Calculated properties

With r2SCAN+SOC, we obtain for the Rh_Ir defect in cubic Mo₃Ir (Pm3̄n) (1-in-8 replacement) a density of states within about 0.4 eV of the Fermi level of 1.047 states/eV per atom.

Calculations on orthorhombic Co₂NiCuAl₄ (Amm2) with GGA-PBEsol yield a density of states within about 0.4 eV of the Fermi level of 0.500 states/eV per atom.

With HSE06 hybrid DFT, we obtain for the neutral V_Al defect (site 2 of 5) in orthorhombic Pt₃NiCuAl₇ (Amm2) (24-atom simulation cell) a density of states within about 0.4 eV of the Fermi level of 0.334 states/eV per atom.

Calculations on a neutral W-on-Hf antisite in HfNb2WN2 (P4mm) (24-atom cell) with GGA-PBEsol yield a density of states within about 0.4 eV of the Fermi level of 0.578 states/eV per atom.

Calculations on the C_B defect in hexagonal TiMoB₄ (P6/mmm) (1-in-16 replacement) with r2SCAN meta-GGA yield a density of states within about 0.4 eV of the Fermi level of 0.358 states/eV per atom.

With HSE03, we obtain for the neutral Ti_Nb defect (site 2 of 2) in tetragonal TiNb (I4/mmm) (32-atom simulation cell) a density of states within about 0.4 eV of the Fermi level of 1.317 states/eV per atom.

Calculations on tetragonal Ti₄MoCo₃ (P4/mmm) with HSE06 hybrid DFT yield a density of states within about 0.4 eV of the Fermi level of 0.633 states/eV per atom.

With HSE06 hybrid DFT, we obtain for Ga substituting for Zn in Pd2AgZn (P4/mmm) (12.5% Ga) a density of states within about 0.4 eV of the Fermi level of 0.206 states/eV per atom.

With DFT-LDA, we obtain for the neutral Rhᵢ defect in trigonal Y₃IrRhPtZn₃ (P3) (27-atom simulation cell) a density of states within about 0.4 eV of the Fermi level of 0.512 states/eV per atom.

With r2SCAN+SOC, we obtain for VMo2 (I4/mmm) a density of states within about 0.4 eV of the Fermi level of 0.546 states/eV per atom.

Calculations on tetragonal NiGa₄Al (I4/mcm) with DFT-LDA (remark: doubtful) yield a density of states within about 0.4 eV of the Fermi level of 0.223 states/eV per atom.

Calculations on the Sn_Ga defect (site 2 of 4) in monoclinic Sr₃Ga₈ (C2/m) (1-in-24 replacement) with r2SCAN meta-GGA yield a density of states within about 0.4 eV of the Fermi level of 0.323 states/eV per atom.

Calculations on the neutral C_Si defect (site 11 of 11) in monoclinic Ge₄Si₁₁C (Cm) (32-atom simulation cell) with r2SCAN meta-GGA yield a density of states within about 0.4 eV of the Fermi level of 0.045 states/eV per atom.

With GGA-PBEsol, we obtain for the Ag_Co defect (14-fold site) in monoclinic RuCo₂Ni₂Al₅ (Cm) (1-in-6 replacement) a density of states within about 0.4 eV of the Fermi level of 0.484 states/eV per atom, a spin polarisation near the Fermi level of -3.91 %, a net spin moment of the cell of 3.129 μB and a largest spin moment on one atom of 0.599 μB.

With HSE06 hybrid DFT, we obtain for the neutral Au_V defect in tetragonal VAu₆Ag (P4/mmm) (32-atom simulation cell) (remark: doubtful: the cells may be in different spin or electronic states, so their differences needn't come from the stated change) a density of states within about 0.4 eV of the Fermi level of 0.291 states/eV per atom and a largest spin moment on one atom of 2.646 μB.

With GGA-PBEsol, we obtain for the Ag_Mn defect in tetragonal MnFe₃Co₃Pt (P4mm) (1-in-4 replacement) (remark: not the ground state) a density of states within about 0.4 eV of the Fermi level of 1.240 states/eV per atom, a spin polarisation near the Fermi level of -15.48 %, a net spin moment of the cell of 58.92 μB and a largest spin moment on one atom of 3.022 μB.

Calculations on the Mo_Ru defect in tetragonal TaRuCu₂ (I4/mmm) (1-in-9 replacement) with HISS yield a density of states within about 0.4 eV of the Fermi level of 0.338 states/eV per atom.

Calculations on orthorhombic Nb₆Ag₃Hg (Amm2) with HISS yield a density of states within about 0.4 eV of the Fermi level of 0.422 states/eV per atom and an energy of mixing from Nb3Ag2 and Nb3Hg2 in the I4/mmm structure of -25.38 meV/atom.

With r2SCAN meta-GGA, we obtain for the C_Si defect in orthorhombic Sr₂AgGeSi₂ (Fmmm) (1-in-8 replacement) a density of states within about 0.4 eV of the Fermi level of 0.193 states/eV per atom.

Calculations on Ga substituting for Si in FeCoSi (Pnma) (25% Ga) with GGA-PBEsol yield a density of states within about 0.4 eV of the Fermi level of 1.020 states/eV per atom, a spin polarisation near the Fermi level of -36.27 %, a net spin moment of the cell of 9.66 μB and a largest spin moment on one atom of 2.211 μB.

Calculations on the Ti_V defect in hexagonal VWRh₆ (P6̄m2) (1-in-6 replacement) with r2SCAN meta-GGA yield a density of states within about 0.4 eV of the Fermi level of 0.665 states/eV per atom.

With GAM, we obtain for Cl substituting for C in Zr4CN3 (P-1) (1 in 4) a density of states within about 0.4 eV of the Fermi level of 0.321 states/eV per atom.

Calculations on the neutral V_Ge defect (site 1 of 2) in monoclinic GeSiC₃ (Cm) (50-atom simulation cell) with HISS yield a density of states within about 0.4 eV of the Fermi level of 0.067 states/eV per atom.

With GGA-PBEsol, we obtain for the Ag_Mg defect in tetragonal MgSc₃Ru₂ (P4/mmm) (11.1% Ag doping) a density of states within about 0.4 eV of the Fermi level of 0.589 states/eV per atom.

Calculations on the Mg_Ti defect in cubic TiV₃ (Fm3̄m) (1-in-8 replacement) with r2SCAN meta-GGA yield a density of states within about 0.4 eV of the Fermi level of 1.614 states/eV per atom.

Calculations on the Mo_Hf defect in tetragonal HfTa₂N (P4/nmm) (1-in-8 replacement) with BEEF-vdW yield a density of states within about 0.4 eV of the Fermi level of 0.717 states/eV per atom.

With GGA-PBEsol, we obtain for the neutral V_Fe defect in rhombohedral FeCo₃Si₄ (R3) (32-atom simulation cell) a density of states within about 0.4 eV of the Fermi level of 0.558 states/eV per atom, a spin polarisation near the Fermi level of -7.51 % and a largest spin moment on one atom of 0.178 μB.

Calculations on the Cd_Mg defect (next to 12 Cu and 4 Mg) in trigonal SrMg₃Cu₈ (P3m1) (1-in-9 replacement) with r2SCAN+rVV10 yield a density of states within about 0.4 eV of the Fermi level of 0.324 states/eV per atom.

With r2SCAN meta-GGA, we obtain for the neutral V_Ba defect (11-fold site) in triclinic Ba₈IrO₂ (P1̄) (33-atom simulation cell) a density of states within about 0.4 eV of the Fermi level of 0.851 states/eV per atom.

With GGA-PBEsol, we obtain for orthorhombic BaSrCu₂Ge₆ (Amm2) a density of states within about 0.4 eV of the Fermi level of 0.245 states/eV per atom, a shear modulus (Hill average) of 39.09 GPa, a Young's modulus (Hill average) of 99.18 GPa, a highest zone-centre vibration of the computed cell of 217.0 cm⁻¹, an energy of mixing from SrCuGe3 and BaCuGe3 in the I4mm structure of 1.477 meV/atom and a Poisson's ratio (Hill average) of 0.269.

Calculations on the Ga_In defect in tetragonal ZrPdIn₂ (P4/mmm) (1-in-16 replacement) with r2SCAN meta-GGA yield a density of states within about 0.4 eV of the Fermi level of 0.416 states/eV per atom.

Calculations on TiNb10 (C2/m) with HSE06 hybrid DFT yield a density of states within about 0.4 eV of the Fermi level of 1.214 states/eV per atom.